Computed values

## wurtzite CoO(0001) with 5.7 bridging OH per nm² (a model of native cobalt oxide), reaction C3H9Si* + H2 → C3H10Si + H* at a full inhibitor layer of (dimethylamino)trimethylsilane (bound by SiMe3(NMe2) + H* → SiC3H9* + C2H7N; 2.8 per nm²), 1.40 nm² cell
r2SCAN+rVV10 results
d_H-O (new bond, product state): 0.96 Å

## amorphous Al₂O₃ carrying chemisorbed O-Ru(EtCp)* (from Ru(EtCp)(NC4H4) + O-H*, pyrrole eliminated), 7.2 OH per nm², reaction Ru(EtCp)* + H2 → RuH(EtCp)* + H* (with that H on an atom that held the fragment), 1.11 nm² cell
r2SCAN+rVV10 results
remark: one patch of a glass that a learned potential made; the precursor's own reaction is doubtful; the reference surface relaxed to a lower form; the slab has a lower form
d_H-O (new bond, product state): 1.04 Å
d_Ru-H (new bond, product state): 1.69 Å

## amorphous TiO2 with 4.1 OH per nm², carrying the product of O-H* + MoO2Br2 → O-MoO2Br* + HBr, reaction MoO2Br* + H2 → MoHOBr(OH)*, 1.46 nm² cell
r2SCAN+rVV10 results
remark: one patch of a glass that a learned potential made; the precursor's own reaction is doubtful
d_H-O (new bond, product state): 0.97 Å
d_Mo-H (new bond, product state): 1.66 Å

## amorphous HfO₂ (6.7 OH·nm⁻²) following chemisorption of Mo(cht)(CO)₃ as Mo(cht)(CO)₂* + CO, reaction Mo(cht)(CO)2* + H2 → MoH(cht)(CO)2* + H* (with that H on an atom that held the fragment, with further changes of bonds), 1.19 nm² cell
r2SCAN+rVV10 results
remark: one patch of a glass that a learned potential made; other bonds change too; the precursor's own reaction is doubtful; the reference surface relaxed to a lower form; the surface rearranged as it relaxed
d_H-O (new bond, product state): 1.03 Å
d_Mo-H (new bond, product state): 1.76 Å